{"formula": "yttrium niobate (YNbO4)", "sg": "P2/c", "xc": "PBE", "E_form [eV atom⁻¹]": -3.15}